Calculated properties

VB2F8 (space group C2/m) by HSE06+D3(BJ) → largest spin moment on one atom 2.738 μB
Cu6MoO8 (space group Pm-3) by SevenNet-0 (machine-learned potential) → lowest optical phonon at the zone centre (negative if imaginary) 80.11 cm⁻¹
WSiC2 (space group R3m) by r²SCAN → lattice constant a 3.101 Å, lattice constant c 16.77 Å, density 8.415 g/cm³, mean distance to the nearest neighbour 1.931 Å, shortest distance from Si to its first shell of neighbours 1.870 Å, longest distance from Si to its first shell of neighbours 1.958 Å
MgCd2Zn2O5 (space group I-4m2), biaxially strained by +1.6% in the (001) plane by HSE06 → computed band gap 1.96 eV
In2AlP2As (space group P3m1) by HSE06 → computed smallest direct gap 1.387 eV, median energy of the optical transitions 4.882 eV
Cs2FeBrF6 (space group I4/mmm), ferromagnetic by r²SCAN → largest spin moment on one atom 4.218 μB
Pd2Te (space group P63/mmc) by r2SCAN+rVV10 (remark: doubtful: it includes the strain energy of another functional's geometry) → energy of formation -0.25 eV/atom
Ti2Sn (space group P63/mmc), biaxially strained by +1.2% in the (10-10) plane by r²SCAN → lattice constant c 5.689 Å, density 6.436 g/cm³, mean distance to the nearest neighbour 2.767 Å, shortest distance from Sn to its first shell of neighbours 2.728 Å, longest distance from Sn to its first shell of neighbours 3.097 Å, strain normal to the (10-10) plane -0.783 %; vs observed: unstrained Ti2Sn (Ni2In type, P63/mmc): a = 4.653, c = 5.7 Å